Computed values

- PtSiS in Pca2$_{1}$: r2SCAN+rVV10 volumetric mass density 8.72 g/cm3, E$_{compound}$ − E$_{competing}$ phases -85 meV atom⁻¹, E$_{coh}$ 5.51 eV per atom
- KHf2GeTe2 in P63/mmc: r2SCAN+rVV10 volumetric mass density 7.59 g/cm3, E$_{compound}$ − E$_{competing}$ phases 16 meV atom⁻¹, E$_{coh}$ 4.89 eV per atom, density of states at the Fermi level 0.23 per eV per atom
- Ga2AlSe2S2 in P-3m1, element: S: r2SCAN, initial state alone average sulfur 2p3/2 XPS binding energy (initial-state estimate) 159.78 eV, range of initial-state S 2p3/2 binding energies across sites 0.98 eV
- CoGe$_{3}$ in Cmce: DFT-r2SCAN (remark: the magnetic order is undecided) magnetic moment per atom 0.00 μ_B/atom
- BeSc2Te4 in Pnma, start: r²SCAN: G0W0 from r2SCAN minimum direct G0W0 band gap (r2SCAN starting point) 1.63 eV, smallest vertical gap minus band gap by single-shot GW on r2SCAN orbitals 0.00 eV
- RaHfS$_{3}$ in I4/mcm: r2SCAN+rVV10 volumetric mass density 6.66 g/cm3, E$_{compound}$ − E$_{competing}$ phases -14 meV atom⁻¹, E$_{coh}$ 5.65 eV per atom
- Ti$_{2}$NbAu$_{2}$B$_{4}$ in P$\bar{3}$m1: DFT-PBEsol formation enthalpy -0.76 eV per atom
- Cu$_{2}$Au$_{5}$In in I4/mmm: DFT-r2SCAN volumetric mass density 15.37 g/cm3, E$_{compound}$ − E$_{competing}$ phases 49 meV atom⁻¹, E$_{coh}$ 3.47 eV per atom, density of states at the Fermi level 0.28 per eV per atom
- Zr$_{3}$As(231) in P4$_{2}$/n: DFT-r2SCAN E$_{surf}$ 1.78 J/m^2
- BaTb$_{2}$O$_{4}$ in P2$_{1}$/m: DFT-r2SCAN shear modulus 61 GPa, tensile modulus 157 GPa
- α-lead(II) oxide(001) in P4/nmm: r2SCAN+rVV10 E$_{surf}$ 0.20 J/m^2
- RhMoTe$_{4}$ in C2/m: r2SCAN+D4 magnetic moment per atom 0.00 μ_B/atom
- LaPtHg$_{6}$ in Cmmm: DFT-r2SCAN volumetric mass density 12.82 g/cm3, E$_{compound}$ − E$_{competing}$ phases 103 meV atom⁻¹, E$_{coh}$ 1.82 eV per atom, density of states at the Fermi level 0.45 per eV per atom
- MnNi2Pt3 in P-3m1: DFT-r2SCAN (remark: the magnetic order is undecided) magnetic moment per atom 0.00 μ_B/atom
- KLaTeSe in R3m: r2SCAN+rVV10 formation enthalpy -1.91 eV per atom
- NdCuO$_{3}$(100) in Pnma: the study of adsorption in HSE06 (starting from r2SCAN's structures) HSE06-calculated hydrogen adsorption energy ΔE_H -2.59 eV
- BeGaSiBN$_{4}$ in I$\bar{4}$: DFT-r2SCAN formation enthalpy -1.07 eV per atom
- NaCuBeSnS$_{4}$ in I$\bar{4}$, nickel incorporated on the copper sublattice (Ni$_\text{Cu}$): r2SCAN, against HSE06's band edges position of the defect's donor level below E$_{CBM}$ 1.65 eV, energy of the defect's acceptor level (E$_{VBM}$ = 0) 2.47 eV, deepest defect transition level, from the nearer of the VBM and CBM 0.93 eV, defect emission peak energy 1.42 eV, classical barrier for nonradiative carrier capture 2.23 eV
- Cs2PtGe2 in C2/c, no spin: r2SCAN+rVV10 V/N 32.8 Å^3/atom
- UCo$_{2}$AsN in Cmcm: DFT-r2SCAN formation enthalpy -0.69 eV per atom
- Cs$_{2}$PdAu$_{2}$(010) in Cmce: r2SCAN+rVV10 E$_{surf}$ 0.29 J/m^2
- Cu$_{11}$Hg$_{6}$ZnSn$_{5}$BTe$_{24}$ in P1: DFT-r2SCAN bulk elastic modulus 49 GPa
- Cs$_{4}$AuI$_{3}$ in P4/mmm: r2SCAN+rVV10 energy separation to the next conduction band at the CBM 0.89 eV, smallest energy separation to the next band among states near the valence band maximum 0.48 eV, minimum eigenvalue of the hole effective-mass tensor 1.03 m_e, maximum eigenvalue of the hole effective-mass tensor 2.37 m_e, energy separation between the VBM and the opposite-spin valence band edge 0.00 eV, splitting between the top two valence bands at the VBM 0.97 eV
- Hf$_{2}$TiGe$_{2}$ in P4/mbm: DFT-r2SCAN volumetric mass density 10.17 g/cm3, E$_{compound}$ − E$_{competing}$ phases 43 meV atom⁻¹, E$_{coh}$ 5.79 eV per atom, density of states at the Fermi level 0.31 per eV per atom